Calculated properties

amorphous InGaZnO4 of low density (4.75 g/cm³), Ga atom (bonded to 4 O at 1.80 to 1.86 Å), defect-free, quenched sample 6 by r2SCAN meta-GGA (remark: such values missed their lab check; a learned potential made the glass) => quadrupole coupling C_Q of ⁷¹Ga 15.4 MHz, field-gradient asymmetry η 0.64